Calculated properties

Formula; Space group; Case; Method; Remark; Result
AlAs; F-43m; in shear on (001) along [110], other stresses relaxed; DFT-r2SCAN; -; "shear force per unit deformed area at 21% shear strain 10.8 GPa; shear force per unit deformed area at 24.5% shear strain 12.0 GPa; shear force per unit deformed area at 28% shear strain 12.9 GPa; shear force per unit deformed area at 31.5% shear strain 13.3 GPa; shear force per unit deformed area at 35% shear strain 13.3 GPa; shear force per unit deformed area at 38.5% shear strain 11.5 GPa"
Pt(111)/w-Al0.67Sc0.33N(0001)/Pt(111) capacitor in short circuit; -; 8 cation planes thick, ordered alloy with zigzag chains of the rarer cation, fcc Pt strained to fit the film, abrupt single-domain model, with 1 N removed and 1 O added for each outermost cation at its top interface; LDA on r²SCAN+rVV10 geometries; "not checked against measurements; a band edge is near the Fermi level in r2SCAN+rVV10, so carriers may spill into the film; such voltages were far off in lab checks, mostly with the wrong sign"; Vbi at D = 0 (top electron barrier minus bottom) -0.99 V
ScF3(100) at its fivefold site; -; reaction Sc* + 3 F* + 3 Hdmae(g) → Sc vacancy + Sc(dmae)3(g) + 3 HF(g) (dmae = 2-dimethylaminoethoxide) at a top Sc atom (originally bonded to 5 F), 1.62 nm² cell; RPBE//r²SCAN+rVV10; "r2SCAN+rVV10 missed its lab check on which materials etch; includes a rearrangement of the surface; the vacancy's form may be peculiar to r2SCAN+rVV10"; energy of the overall reaction per atom removed 5.95 eV
Ta2N; #162; Sb diffusion via vacancies, on Ta's site, paired with a vacancy of Ta, rich limits set by the pure elements or spontaneous vacancies, ignoring other compounds; PBEsol on r²SCAN geometries; "the same calculation in r2SCAN missed its lab check; diffusion in real samples may be far faster"; "Ta-rich activation energy for diffusion via equilibrium vacancies 5.70 eV; N-rich activation energy for diffusion via equilibrium vacancies 4.12 eV"
MgO; #225; F–Ti complex (F_O–Ti_Mg), charge 0, spin 3/2, about Cs symmetry, nucleus: F with 3 Mg at 2.00 to 2.04 Å and 1 Ti at 2.28 Å, part of the defect, 2.28 Å from the atom with the most spin; DFT-HSE06; in a test radical the isotropic part was over 25% off the all-electron value; "¹⁹F principal hyperfine coupling constant (smallest in magnitude) 182 MHz; intermediate-magnitude principal value of the ¹⁹F hyperfine tensor 208 MHz; ¹⁹F hyperfine A-tensor eigenvalue with the largest absolute value 232 MHz; AFC^core(¹⁹F) -11.8 MHz"
H-capped Si(110) (one H per top Si) after extra H uptake of 3.2 per nm²; -; recoil ejection of H from the surface, kick along the outward normal to the H atom, which has 1 H-Si bond to the surface and is outermost, 1.25 nm² cell at 0 K; HSE06 on r²SCAN geometries; the same calculation in r2SCAN missed its lab check on differences between elements' cohesive energies; energy to remove a neutral H atom to infinity without relaxation 3.80 eV
Si–N bond cleavage in SiF3-N(CH3)SiH3 (a cluster model of SiCN) by HF in aqueous solution; -; 3 further explicit waters, etchant at 1 mol/L, associative path; DLPNO-CCSD(T)/CBS//B3LYP-D4 plus ωB97M-V/SMD solvation; this method missed its lab check; "reactant-complex free energy at 25 °C, referenced to the free reactants 34.2 kJ/mol; relative Gibbs energy of TS1 (Si-F bond forming and H transfer, 25 °C, separated reactants taken as zero) 44.0 kJ/mol; Gibbs free energy of the first intermediate (adduct) relative to the separated reactants at 25 °C 20.3 kJ/mol; ΔG(IM2) relative to isolated reactants (adduct, T = 25 °C) -26.7 kJ/mol; Gibbs energy of the third activated complex (Si-O bond forming) minus the summed Gibbs energies of the individual reactants at 25 °C -13.3 kJ/mol; relative free energy ΔG of the adduct INT3 at 25 °C with the separated reactants as reference -47.0 kJ/mol"
RuAl; #221; Sc incorporated on the Al sublattice; DFT-r2SCAN; not checked against measurements; heat of solution of scandium (references: bulk Sc and bulk Al) 0.36 eV
amorphous In-Ga-Zn-O (In:Ga:Zn = 1:1:4); -; O atom (bonded to 2 In and 2 Zn at 1.97 to 2.27 Å), defect-free, quenched sample 6; DFT-r2SCAN; "such values missed their lab check; a learned potential made the glass"; "C_Q (e²qQ/h) of ¹⁷O -2.27 MHz; ηQ 0.34"
beta-Si3N4; P63/m; Ge on Si's site next to a vacancy of N, in its lowest form at each charge; DFT-HSE06; "the supercell may bias an open shell's anisotropy; not checked against measurements"; "slope of the defect formation energy versus biaxial strain in the (001) plane (tensile positive) for charge state 0 -30 meV/%; dE_f/dε for uniaxial stress ∥ [100] (ε > 0 in tension, q = 0, min. over orientations) -121 meV/%; maximum ∂E_form/∂ε over orientations, uniaxial tension along [100] with lateral relaxation, charge state 0 64 meV/%"
MoB; #141; -; PBEsol + Boltzmann transport; the same calculation in r2SCAN missed its lab check; "phonon-limited electrical resistivity along a at 295 K 11.8 μΩ cm; electrical resistivity due to phonon scattering at 295 K, current along c 15.7 μΩ cm; directionally averaged electron-phonon resistivity at 295 K 12.9 μΩ cm"
a-ZrF4; -; reaction Zr* + 4 F* + PMe3(g) → Zr vacancy + ZrF4(PMe3)(g) at a top Zr atom (originally bonded to 6 F), 1.39 nm² cell; ωB97M-V//r²SCAN+rVV10; "not checked against measurements; one site of one small amorphous model"; energy of the overall reaction per atom removed 2.11 eV